* HgZnSeTe in No. 156: DFT (PBE) elastic constant C44 14.44 GPa, Poisson's ratio (Hill average) 0.330, longitudinal speed of sound in a polycrystal 3.057 km/s, transverse speed of sound in a polycrystal 1.539 km/s, elastic Debye temperature 165.4 K
* Ga$_{4}$Te$_{2}$SeS in No. 156: PET-OMat-S+D3(BJ) (machine-learned potential) elastic constant C44 8.99 GPa
* AlRuBi$_{2}$O$_{6}$ in No. 123: SevenNet-0 (machine-learned potential) elastic constant C44 31.18 GPa
* PbMgCa$_{2}$Ge$_{2}$ in No. 115: MACE-MPA-0 (machine-learned potential) elastic constant C44 1.61 GPa
* In$_{3}$NPAs in No. 156: PET-OMAD-S (machine-learned potential) elastic constant C44 23.93 GPa, Poisson's ratio (Hill average) 0.330, Vickers hardness (empirical estimate) 4.149 GPa, longitudinal speed of sound in a polycrystal 4.375 km/s, transverse speed of sound in a polycrystal 2.205 km/s, elastic Debye temperature 259.8 K
* 6H-SiC in P63mc, started as P63mc: Tersoff (force field) elastic constant C44 175.9 GPa [measured: C44 168 GPa (6H, 70 to 300 K)]
* Nb$_{5}$TaN$_{6}$ in No. 174: MACE-MPA-0 (machine-learned potential) elastic constant C44 101.2 GPa, Poisson's ratio (Hill average) 0.362, longitudinal speed of sound in a polycrystal 7.255 km/s, transverse speed of sound in a polycrystal 3.374 km/s, elastic Debye temperature 501.2 K
* HgAg$_{3}$ in No. 221: DFT (PBEsol) elastic constant C44 42.83 GPa, Poisson's ratio (Hill average) 0.382, longitudinal speed of sound in a polycrystal 3.451 km/s, transverse speed of sound in a polycrystal 1.509 km/s, elastic Debye temperature 195.0 K
* Pt$_{3}$FePd$_{4}$ in No. 139: PET-OMat-S (machine-learned potential) elastic constant C44 79.35 GPa
* TiSiC$_{2}$ in No. 156: MACE-MPA-0 (machine-learned potential) elastic constant C44 51.50 GPa, Poisson's ratio (Hill average) 0.317, longitudinal speed of sound in a polycrystal 8.876 km/s, transverse speed of sound in a polycrystal 4.591 km/s, elastic Debye temperature 669.4 K
* Co$_{4}$Fe$_{2}$SbSi in No. 166: MACE-MPA-0 (machine-learned potential) elastic constant C44 56.94 GPa, Poisson's ratio (Hill average) 0.356, longitudinal speed of sound in a polycrystal 5.810 km/s, transverse speed of sound in a polycrystal 2.746 km/s, elastic Debye temperature 400.4 K
* InSc$_{2}$YN$_{4}$ in No. 119: PET-OMat-S (machine-learned potential) elastic constant C44 125.0 GPa, Poisson's ratio (Hill average) 0.224, longitudinal speed of sound in a polycrystal 7.455 km/s, transverse speed of sound in a polycrystal 4.444 km/s, elastic Debye temperature 626.7 K